{"formula": "Rh2VSn", "sg": "Fm-3m", "xc": "DFT (r2SCAN)", "magnetic moment per atom [Bohr magnetons per atom]": 0.7}
{"formula": "KLaMn4As4", "sg": "P4/mmm, tetragonal", "xc": "DFT (r2SCAN)", "magnetic moment per atom [Bohr magnetons per atom]": 0.0}
{"formula": "Pd4Al3Si", "sg": "R3, rhombohedral", "xc": "DFT (r2SCAN)", "magnetic moment per atom [Bohr magnetons per atom]": 0.0}
{"formula": "cubic perovskite BaMoO3", "case": "double counting: following, kelvin: 600", "xc": "PBEsol+DMFT at 600 K, paramagnetic", "band gap of the paramagnetic state from DMFT [eV]": 0.0, "ratio of the DMFT effective mass to the band mass": 1.7, "DMFT Sommerfeld coefficient per mole of formula units [mJ/(mol K²)]": 9.1, "largest dynamically screened local magnetic moment along a single axis in the paramagnetic phase (DMFT) [μ_B]": 0.7, "largest single-axis instantaneous local moment from dynamical mean-field theory [μ_B]": 1.83}
{"formula": "RbAlW2O8", "sg": "P2", "xc": "DFT (r2SCAN)", "volume per atom [Å^3/atom]": 16}
{"formula": "LuAsO4", "sg": "Cmcm, orthorhombic", "xc": "DFT (PBE)", "ρ_calc [g/cm3]": 5.96, "formation energy ΔEcp relative to the most competing phases [meV per atom]": 68, "E_coh per atom [eV/atom]": 5.52}
{"formula": "Hf4CuAl2", "sg": "Cmmm, orthorhombic", "xc": "DFT (r2SCAN)", "ρ_calc [g/cm3]": 10.76, "formation energy ΔEcp relative to the most competing phases [meV per atom]": 24, "E_coh per atom [eV/atom]": 5.55, "DOS at EF [per eV per atom]": 0.74}
{"formula": "CrAlGe", "sg": "Fdd2, orthorhombic", "xc": "DFT (r2SCAN)", "modulus of rigidity [GPa]": 68, "modulus of elasticity [GPa]": 161}
{"formula": "HfZr2O2", "sg": "Amm2, orthorhombic", "xc": "DFT (r2SCAN)", "formation energy per atom [eV/atom]": -2.3}
{"formula": "LiRu3Si2", "sg": "I4/mmm", "xc": "DFT (PBEsol)", "volume per atom [Å^3/atom]": 12}
{"formula": "CsV2HS2", "sg": "Cmcm, orthorhombic", "xc": "r2SCAN+rVV10", "formation energy per atom [eV/atom]": -0.7}
{"formula": "Cs2HgFeCl6", "sg": "Fm-3m, cubic", "xc": "r2SCAN+rVV10", "ρ_calc [g/cm3]": 4.39, "formation energy ΔEcp relative to the most competing phases [meV per atom]": 47, "E_coh per atom [eV/atom]": 3.09, "DOS at EF [per eV per atom]": 0.06}